With a constant relaxation time in r²SCAN with spin-orbit coupling, we obtain for titanium triselenide (Pmmn) (temperature: 600) an undoped Seebeck coefficient at 600 K of -122 μV/K. Calculations on Hg2O (P21/m) (temperature: 600) with a constant relaxation time in r²SCAN with spin-orbit coupling yield an undoped Seebeck coefficient at 600 K of -47 μV/K. With a constant relaxation time in r²SCAN, we obtain for NiHfS2 (P6_3mc) (temperature: 600) an undoped Seebeck coefficient at 600 K of 282 μV/K. With a constant relaxation time in r²SCAN with spin-orbit coupling, we obtain for UOI4 (I4/m) an undoped Seebeck coefficient at 600 K of 159 μV/K, a Seebeck coefficient at 600 K and an electron concentration of 10²⁰ cm⁻³ in the constant relaxation time approximation of 126 μV/K and a p-type Seebeck coefficient S (CRTA, p = 10²⁰ cm⁻³, T = 600 K) of 163 μV/K. Calculations on praseodymium trihydride (I4/mmm) with a constant relaxation time in r²SCAN with spin-orbit coupling yield an undoped Seebeck coefficient at 600 K of -169 μV/K, a Seebeck coefficient at 600 K and an electron concentration of 10²⁰ cm⁻³ in the constant relaxation time approximation of -212 μV/K and a p-type Seebeck coefficient S (CRTA, p = 10²⁰ cm⁻³, T = 600 K) of 203 μV/K. Calculations on SrCuSb (P6_3/mmc) (temperature: 600, bands: hse06) with Boltzmann transport at a constant relaxation time (r²SCAN's bands fitted to HSE06's, with spin-orbit coupling) yield an undoped Seebeck coefficient at 600 K of 94 μV/K. With a constant relaxation time in r²SCAN with spin-orbit coupling, we obtain for Li2ZrP2 (P-3m1) (temperature: 600) an undoped Seebeck coefficient at 600 K of 1 μV/K.